Calculated properties

| Crystal | Space group | Case | Theory | Remark | Result |
|---|---|---|---|---|---|
| 2H-AlN | - | N self-interstitial neighboring Al-site Ge, charge +1, Cs symmetry, local vibrational mode: the only one, mainly a stretch of N-N | r2SCAN meta-GGA | - | share of the mode's kinetic energy (on an N 1.35 Å from the defect's N) 0.51; share of the mode's kinetic energy (on the defect's N) 0.48; angle of the motion from the c axis (for the defect's N) 46 degrees |
| amorphous multicomponent oxide with In, Ga and Zn cations in a mole ratio of 1:3:2 | - | Zn atom (bonded to 4 O; 3.76 Å from the defect) at an O vacancy (charge 0; the missing O was bonded to 2 Ga and 1 Zn; nearest metals Ga at 1.7 Å, Ga at 1.7 Å, Zn at 2.8 Å, Ga at 3.2 Å and Ga at 3.3 Å) | HSE06 on r²SCAN geometries | such values missed their lab check; a learned potential made the glass | quadrupole coupling C_Q of ⁶⁷Zn -21.8 MHz |
| W2C | P-31m, no. 162 | N_i migration, at rest N takes a site of C and pushes that atom out, at the highest saddle for diffusion in three dimensions, N next to 6 W and 1 C, host C displaced off the lattice sites | r2SCAN meta-GGA | rough, from a coarse k-mesh | relaxation volume 7.6 Å³ |
| β-Si3N4(0001) with 6.0 NH2/nm² and 6.0 NH/nm² | - | band of the N-H stretch of weakly hydrogen-bonded NH bonded to two Si (mixed with the antisymmetric N-H stretch of weakly hydrogen-bonded NH2 bonded to Hf and Si; one mode per cell) at the reacting site after the step N-H* + Hf(NMe2)4 → N-Hf(NMe2)3* + HNMe2, 1.5 nm² cell | rev-vdW-DF2 | not checked against measurements; the product may have lower forms | infrared intensity (per cell, field normal to the surface) 2.3 km/mol |
| Pt(cyclo[CCHCHCHCH]) adsorbed on Pt(111) | - | - | optB88-vdW//rev-vdW-DF2 | the same calculation in rev-vdW-DF2 missed its lab check; an adsorbate's ring lies on the surface, and has nearly left its metal | formation energy (against Pt(s), CH4(g) and H2(g)) 5.76 eV |
| monoclinic-phase HfO2(010) between two Pt(111) electrodes | - | Pt atom (bonded to 1 N at 2.04 Å and 7 Pt at 2.66 to 2.96 Å; bonded to the added N; in the electrode's outer plane) at interstitial N (1.2 Å outside the electrode's outer plane) in a stack | LAK ΔSCF on r²SCAN geometries | atoms' shifts narrowly missed their lab check; one small model of the interface | core-level Pt 4f binding-energy shift (relative to the mean line inside the electrode without the defect) 0.66 eV |
| monoclinic HfO2 | P21/c, no. 14 | Hf-site W neighboring Hf-site Sc, charge 0, spin 1/2, about C1 symmetry, nucleus: O with 1 W at 1.98 Å, 1 Hf at 2.06 Å and 1 Sc at 2.09 Å, 1.98 Å from the atom with the most spin | PBEsol on HSE06 geometries | - | isotropic ¹⁷O hyperfine coupling a 1.20 MHz; axial ¹⁷O hyperfine coupling b (A∥ = a + 2b) -4.18 MHz; quadrupole coupling eQVzz/h of ¹⁷O -2.39 MHz; net spin on the atom (in its Voronoi cell) 0.033 electrons |
| reaction of MoO(OH)Cl3 with H2O to form MoO(OH)2Cl2 and HCl in the gas phase | - | - | PW6B95-D3(BJ)//ωB97X-D3(BJ) | the same calculation in ωB97M-V missed its lab check on activation energies | activation enthalpy at 298 K (from separated reactants, singlet path) 3.2 kJ/mol |
| dissociation of adsorbed Ta(CH3)NCl2 into adsorbed Ta(CH3)Cl2 and adsorbed N on the N-terminated (10-11) surface of ε-TaN | - | - | RPBE//rev-vdW-DF2 | the saddle has no imaginary mode on a rigid slab | activation barrier from the adsorbed reactant 1.22 eV |
| SiBr2CH3* → CH3* + SiBr2* on W(110) | - | - | r²SCAN+rVV10//rev-vdW-DF2 | the same calculation in rev-vdW-DF2 missed its lab check; the barrier may be far too high, as the path may not begin at the reactant's lowest pose; only an estimate, as no saddle converged; a reactant or product has no intact minimum; further bonds break past the saddle | activation barrier from the adsorbed reactant 1.93 eV |
| A-La2O3 | - | O self-interstitial neighboring La-site Si, charge +2, spin 1/2, about Cs symmetry, nucleus: La with 8 O at 2.31 to 3.20 Å, 2.59 Å from the atom with the most spin, mean of 2 alike | DD-PBE0 on HSE06 geometries | - | net spin on the atom (in its Voronoi cell) -0.001 electrons |
| initially bare GaAs(110), after adsorbing 22.2 F per nm² | - | removal of one surface atom as GaF(g), 1.35 nm² cell | r²SCAN+rVV10 | not checked against measurements; a rebuilt layer, which a real surface needn't reach; an upper bound | removal energy (at the easiest site found, with any ligands taken from the surface) 2.77 eV |
| (101) surface of α-cristobalite SiO2 with a single-silanol density of 4.9 nm⁻² | - | Br atom (bonded to In; accepting an H bond from O; one of 3 alike) of intact adsorbed InBr3, coverage 0.61 per nm² | r²SCAN ΔSCF on r²SCAN+rVV10 geometries | not checked against measurements | core-level Br 3d5/2 binding-energy shift (relative to Br bonded to In in gaseous InBr3) -0.93 eV; initial-state part of the Br 3d5/2 shift (relative to Br bonded to In in gaseous InBr3) -0.39 eV; final-state (screening) part of the Br 3d5/2 shift (relative to Br bonded to In in gaseous InBr3) -0.54 eV |
| alpha-Al2O3 | - | Al-site Au, charge 0, spin 1, about C3 symmetry, nucleus: O with 3 Al at 1.84 to 2.00 Å and 1 Au at 2.16 Å, 2.16 Å from the atom with the most spin, mean of 3 alike | HSE06 hybrid DFT | - | isotropic ¹⁷O hyperfine coupling a -36.5 MHz; axial ¹⁷O hyperfine coupling b (A∥ = a + 2b) -15.2 MHz; quadrupole coupling eQVzz/h of ¹⁷O 2.84 MHz; field-gradient asymmetry η 0.87; net spin on the atom (in its Voronoi cell) 0.167 electrons; net s spin on the atom (in its PAW sphere) 0.009 electrons |
| the reaction ScI* → Sc* + I* on Sc/Si-terminated ScSi(010) (axes c < a < b) | - | - | rev-vdW-DF2 | this method puts whole depositions too far uphill | reaction energy (each species adsorbed separately) 0.36 eV |
| transition state of the gas-phase protolysis Cu(dmap)2 + CH3CH(CH3)OH → Cu(CH3CH(CH3)O)(dmap) + Hdmap | - | doublet path; Hdmap: 1-dimethylamino-2-propanol, dmap: 1-dimethylamino-2-propoxide | ωB97X-D3(BJ) | - | H-O distance (forming bond) 1.12 Å; H-O Mayer bond order (forming bond) 0.62 |
| (V_O + 2H) near the interface of 4H-SiC(11-20) with overlying SiO2 | - | 0.6 Å into the amorphous SiO2 from interface 1 | r2SCAN meta-GGA | one site in one model; the passivant doesn't stay bonded at the defect; the defect moves or rebonds away from this site; not checked against measurements | binding energy (positive if bound) relative to 2 free H atoms (charge +1 before and after) 6.92 eV; binding energy (positive if bound) relative to 2 free H atoms (Fermi level at the VBM of 4H-SiC) 6.83 eV |
| rocksalt PbS | - | Pb-site Na | r²SCAN+rVV10 | - | Bader charge of the Na atom (defect charge -1) 0.86 e |
| decomposition of N(CH3)2* to CH3NCH2* + H* over aluminum-terminated Al3Ti(110) with preadsorbed carbon (11.4 atoms/nm²) | - | 1.4 nm² cell | optB88-vdW//rev-vdW-DF2 | the same calculation in rev-vdW-DF2 missed its lab check on clean surfaces' barriers; the surface itself rearranges; an adsorbed state may be short-lived; the barrier may be too high, as the path starts above the reactants' lowest state; may include a further rebuilding of the surface | activation barrier from the adsorbed reactant 1.22 eV |
| TiSi2 | Fddd, no. 70 | random substitution of titanium by molybdenum, 11.9 per 100 lattice sites, or 36% of the Ti sites | DFT (PBEsol) | - | density of states at the Fermi level 0.36 states/(eV atom) |
| CoSi | P213 | free-standing 1.75 nm thick (100) film, 32 atomic layers, both faces Co/Si-terminated and cut 0.87 Å above the next Co/Si layer, with 5.2 H atoms/nm² adsorbed in an ordered layer on the top face | r2SCAN meta-GGA | this method missed its lab check on elements' work functions; magnetic here, unlike the bulk, perhaps spuriously | work function (mean of the top and bottom faces) 4.48 eV |
| atomic F adlayer on the Ni/Si-terminated NiSi(010) surface | - | axes b < a < c, 5.2 F atoms/nm² | r²SCAN+rVV10 on rescaled rev-vdW-DF2 geometries | the same calculation in rev-vdW-DF2 missed its lab check on pure metals | mean adsorption energy per F atom (F taken from gaseous HF minus ½ H2, negative if exothermic) -1.77 eV |
| amorphous Ga-Zn oxide (Ga:Zn = 5:1) | - | O atom (bonded to 3 Ga; 3.68 Å from the defect) at an O vacancy holding two H (charge +2; as one H on metal and a hydroxyl; the missing O was bonded to 3 Ga; nearest metals Ga at 1.8 Å, Ga at 1.8 Å, Ga at 2.5 Å, Ga at 3.3 Å and Ga at 3.4 Å) | r2SCAN meta-GGA | such values missed their lab check; a learned potential made the glass | quadrupole coupling C_Q of ¹⁷O 5.28 MHz; field-gradient asymmetry η 0.56 |
| bulk Si (Fd-3m) containing Mg_Si defects at a site fraction of 1.56% (7.7×10²⁰ cm⁻³) | - | periodic array of neutral dopants, at the undoped r2SCAN lattice | r2SCAN meta-GGA | - | mean linear lattice strain if the cell were freed 0.292 %; linear lattice strain per dopant density 3.77 Å³ |
| amorphous In-Ga oxide (In:Ga = 1:1) | - | O atom (bonded to 1 In and 2 Ga at 1.87 to 2.12 Å), defect-free, quenched sample 7 | LAK on r²SCAN geometries | such values missed their lab check; a learned potential made the glass | quadrupole coupling C_Q of ¹⁷O 3.81 MHz |
| monoclinic ZrO2 | P21/c, no. 14 | Zr-site Y, charge +1, spin 1, about C1 symmetry | DD-PBE0 on HSE06 geometries | a lower, rearranged state exists | net spin on all the O atoms 2.07 electrons; net spin on all the Y atoms -0.01 electrons; net spin on all the Zr atoms -0.06 electrons |
| Si36O75H6 model of amorphous SiO2 with a 1:6 OH-to-Si ratio | - | reaction Si-O + HBr → Si-Br + H-O of one molecule with one Si-O bond, at one 1.64 Å bond picked for a low transition state, with the attacked Si bonded to 4 O, and the leaving O to 2 Si at an angle of 125° to the bond, before the molecule comes | r²SCAN+rVV10 | the glass is a bond-switching model | Bader charge of the attacked Si 3.26 e; Bader charge of the leaving O -1.63 e |
| decomposition of (CH3)3CNH2* into CH3C(CH2)(CH3)NH2* and H* over Ir(111) with MeCp preadsorbed at 1.9 × 10¹⁴ cm⁻² | - | 1.61 nm² cell | harmonic transition-state theory on RPBE//rev-vdW-DF2 | any barrier to entering the layer is left out; may be too fast, as any rise to the separated fragments isn't counted | log10 of the reaction probability per collision from the gas (300 °C, if the layer doesn't block it) -16.5 |
| 4H-SiC | P63mc, no. 186 | C-site Al, 4H polytype, charge -1, on the C site with 4 Si at 1.89 Å, atom: C with 4 Si at 1.84 to 1.89 Å, 3.2 Å from the defect | PBEsol ΔSCF on r²SCAN geometries | such values missed their lab check; metastable, as the same atoms form a lower defect | core-level C 1s binding-energy shift (relative to the same site in the perfect crystal) -0.47 eV; core-level C 1s binding-energy shift (relative to the mean over C's sites in the perfect crystal) -0.45 eV |
| H/Ge(100)-(2×1) (1 ML, one H per dimer atom) | - | surface Ge atom (bonded to 3 Ge, and to Si of the adsorbate; level with the adsorbate-free surface's top heavy atom) beside the adsorbed product of the step Ge-H* + SiCl4 → Ge-SiCl3* + HCl, coverage 0.78 per nm² | r²SCAN ΔSCF on r²SCAN+rVV10 geometries | its lab check passed, but had no case like this; a 3p hole stands in for the 3d one; the product may have lower forms | core-level Ge 3d5/2 binding energy (from the vacuum level of the adsorbate-free surface, calibrated to one measured line) 33.76 eV; core-level Ge 3d5/2 binding-energy shift (relative to the substrate's own line) 0.10 eV; initial-state part of the Ge 3d5/2 shift (relative to the substrate's own line) 0.01 eV; final-state (screening) part of the Ge 3d5/2 shift (relative to the substrate's own line) 0.09 eV |
| Ti | P63/mmc, no. 194 | unsupported (0001) film with a thickness of 1.16 nm, made, 5 atomic layers | PBEsol on rescaled r²SCAN geometries | this method missed its lab check on elements' work functions | work function 4.58 eV |
| amorphous InGaO_x (In/Ga = 1/2) | - | O atom (neighbours Ga at 1.86 Å (which has 4 O), Ga at 1.88 Å (4 O), Ga at 1.96 Å (5 O); 2.95 Å from the defect) at an O vacancy holding one H (charge -1; as H on metal; the missing O was bonded to 3 Ga; nearest metals Ga at 1.9 Å, Ga at 2.1 Å, Ga at 2.4 Å, Ga at 2.7 Å and Ga at 3.4 Å) | HSE06 ΔSCF on r²SCAN geometries | not checked against measurements; a learned potential made the glass; it may ionize in a larger cell; metals trap two of the electrons, and in HSE06 such forms are almost never as stable as charge +1; without the cell's charged background, about 0.2 eV higher per unit of positive charge | core-level O 1s binding-energy shift (relative to its element's mean in the defect-free film) 0.69 eV |